[GGA-PBEsol] CrSnAgSe3(110) surface (Cmcm), 10.8 Å thick film: work function = 4.87 eV
[HSE] GaCuTi4N2(11-20) surface (P-6m2), 4.4 Å thick film: work function = 3.42 eV
[HSE] MgHfBi, (100) film, about 11 Å thick ({110} on the underlying tetragonal axes), with Cd for the outermost Mg: work function = 4.08 eV
[HSE] Ag7Pt3(110) surface (Pmm2), 9.2 Å thick film: work function = 4.73 eV